crystal, symmetry, system, method, remark, midgap formation energy [eV]
Ca₂Zr₃O₈ (calcium zirconium oxide), C2/m, "v_{O} defect, 4i, frac. coords. 0.4 0 0.57, growth conditions minimizing the defect's E_form", r2SCAN with HSE06 band edges, further charges may be stable, -0.90
BeSeO₃·H₂O, P2₁2₁2₁, "Mg_{Be} defect, in the growth regime where the defect forms most readily", r2SCAN with HSE06 band edges, further charges may be stable, 0.71
dirubidium disulfide, P-62m, "P_{S} defect, 4h (1/3, 2/3, z) site with z = 0.18, growth conditions minimizing the defect formation energy", r2SCAN+rVV10 with HSE06 band edges, -, 2.80
YAG (yttrium aluminium garnet), -, "Er_{Y} defect, in the growth regime where the defect forms most readily", r2SCAN with HSE06 band edges, -, 0.11